First-principles data

* Ca2 Hf1 O6 Sn1 [P2$_{1}$/c], partner: Al(001): r2SCAN+rVV10 with HSE06's edges electron SBH on Al(001) (r2SCAN+rVV10, HSE06 edges) 2.27 eV, r2SCAN+rVV10 Schottky barrier (E$_{F}$ − E$_{VBM}$) against Al(001) using HSE06 band edges 3.93 eV